Task: estimate the PBEsol on HSE06 geometries result for the Nb_{Hf}–Al_{Hf} pair in monoclinic hafnium dioxide (charge +1, spin 1/2, about C1 symmetry, nucleus: Hf with 7 O at 2.03 to 2.32 Å, 2.32 Å from the atom with the most spin) (remark: a lower, rearranged state exists).
Answer: atomic spin population (Voronoi partitioning) -0.009 electrons

Q: What does r²SCAN+rVV10 give for hydroxylated monoclinic ZrO2(001) with a bridging OH coverage of 7.5 per nm², in which 1.9 OH per nm² have been replaced by F (1.07 nm² cell)?
A: The nbb,broken per simulation cell is 0.